Computed values

Formula & Symmetry & Functional & Remark & Highest LO frequency of the IR-active modes [1/cm] & experimental value \\
\hline
Al$_{2}$TeS$_{2}$ & I4$_{1}$md & r²SCAN and r²SCAN+rVV10 & - & 503 & - \\
ZnCoF$_{5}$ & C2/c & r²SCAN+U and HSE06 & - & 707 & - \\
CuCoO$_{3}$ & R$\bar{3}$ & r²SCAN+U and HSE06 & - & 622 & - \\
Cs$_{3}$VO(CO$_{3}$)(O$_{2}$)$_{2}$ & Cm & r²SCAN & - & 1607 & - \\
Ba$_{2}$In$_{2}$O$_{5}$ (barium indate) & I$\bar{4}$2m & r²SCAN & - & 714 & - \\
TiGeSe4 & Cmc21 & r²SCAN and r²SCAN+rVV10 & - & 335 & - \\
MgTaF$_{6}$ & C2/m & r²SCAN and HSE06 & has imaginary modes & 669 & - \\
BaAg$_{2}$SnSe$_{2}$S$_{2}$ & C2 & r²SCAN and r²SCAN+rVV10 & - & 365 & - \\
AlSiTe & R$\bar{3}$m & r²SCAN and r²SCAN+rVV10 & - & 450 & - \\
BaAl$_{4}$As$_{2}$O$_{12}$ & I4/m & r²SCAN & - & 869 & - \\
Ag2GeSeS2 & Cmc21 & r²SCAN & - & 427 & - \\
Ba$_{2}$(O$_{2}$)F$_{6}$ & P$\bar{1}$ & r²SCAN and HSE06 & - & 358 & - \\
YBiNi$_{2}$O$_{6}$ & R3 & r²SCAN+U and HSE06 & - & 615 & - \\
CdZnSeS & R3m & r²SCAN & - & 303 & - \\
olivine MgNiSiO$_{4}$ & - & r²SCAN+U and HSE06 & - & 1065 & - \\
CdZnO$_{2}$ & P3m1 & r²SCAN & - & 571 & - \\
zinc-blende BP & F-43m & r²SCAN & - & 823 & zone-centre LO phonon 25 THz \\
Cs$_{3}$As$_{2}$Cl$_{9}$ & P$\bar{3}$m1 & r²SCAN and r²SCAN+rVV10 & - & 311 & - \\
WMo$_{2}$S$_{6}$ & P$\bar{6}$m2 & r²SCAN and r²SCAN+rVV10 & - & 472 & - \\
Ca$_{2}$AlVO$_{5}$ & Cm & r²SCAN+U and HSE06 & - & 901 & - \\
Zn$_{3}$BeSe$_{4}$ & P$\bar{4}$3m & r²SCAN & - & 469 & - \\
Ge$_{2}$SiS$_{4}$ & P2$_{1}$/c & r²SCAN and r²SCAN+rVV10 & - & 578 & - \\
RbVP2S7 & C2 & r²SCAN+rVV10 and HSE06 & - & 632 & - \\
In$_{4}$As$_{3}$P & Pmm2 & r²SCAN and r²SCAN+rVV10 & - & 323 & - \\
K$_{2}$Mg(CO$_{3}$)$_{2}$ (potassium magnesium carbonate) & R$\bar{3}$m & r²SCAN & - & 1569 & - \\
TlMnCl$_{3}$ (thallium manganese chloride) & Pnma & r²SCAN+U and HSE06 & - & 278 & - \\
Pd$_{2}$OF$_{3}$ & Pm & PBEsol+U & - & 622 & - \\
Ba$_{2}$MnO$_{3}$ & C2/c & r²SCAN+U and HSE06 & - & 612 & - \\
Be$_{2}$Ge$_{2}$AsP$_{3}$ & C2 & r²SCAN & - & 607 & - \\
ZrTa(PO4)3 & R3c & r²SCAN & - & 1270 & - \\
PtB$_{2}$S$_{4}$O$_{16}$ & P$\bar{1}$ & r²SCAN and r²SCAN+rVV10 & - & 1426 & - \\
InSnAsSe & P3m1 & r²SCAN and r²SCAN+rVV10 & - & 232 & - \\